Simulation summary

With PBE, we obtain for Mn2Fe3Pt4Ni3 [Amm2] (+1.5% uniaxial strain along [001]) a net magnetic moment μ of 1.60 μB per atom.
Calculations on NiCoAl [F-43m] (-2.25% biaxial strain in the (001) plane, other dimensions held) with vdW-DF-C09 yield a net magnetic moment μ of 0.32 μB per atom.
With r2SCAN, we obtain for Co4MnSbO8 [C2/m] a net magnetic moment μ of 0.29 μB per atom.
With PBE+U, we obtain for FeTaO4 (iron(III) tantalate) [I4_1md] a net magnetic moment μ of 0.00 μB per atom.
Calculations on TaCrN2 [P-3m1] with LDA yield a net magnetic moment μ of 0.00 μB per atom.
Calculations on MnNBr [P-6m2] (at 3 GPa) with r2SCANh (remark: not the ground state) yield a net magnetic moment μ of 1.33 μB per atom.
Calculations on RhCo [P3m1] (-1.2% biaxial strain in the (0001) plane) with PBE yield a net magnetic moment μ of 0.87 μB per atom.
Calculations on TiV3O8 [P2/m] (-2.25% biaxial strain in the (001) plane) with revPBE yield a net magnetic moment μ of 0.25 μB per atom.
Calculations on maricite-type sodium manganese phosphate (-1.5% biaxial strain in the (100) plane) with r2SCAN+rVV10 (remark: not the ground state) yield a net magnetic moment μ of 0.71 μB per atom.
Calculations on Pb2HfRuO6 [P4/mmm] (at 6 GPa) with PBE yield a net magnetic moment μ of 0.16 μB per atom.
Calculations on Co6TiSiGe5 [P6mm] (-1.5% uniaxial strain along [0001]) with PBEsol yield a net magnetic moment μ of 0.00 μB per atom.
Calculations on NbWCo4 [F-43m] with PBEsol yield a net magnetic moment μ of 0.13 μB per atom.